Simulation summary

With HSE, we obtain for Se substituting for Cd in chalcopyrite CdGeP2 (I-42d) (1 in 10) a calculated maximum gap around the Fermi energy of 1.587 eV and a calculated ε(lowest unoccupied) − ε(highest occupied) of 1.587 eV. As measured, undoped CdGeP2 (chalcopyrite, I-42d) has a band gap of 1.8 eV (298 K).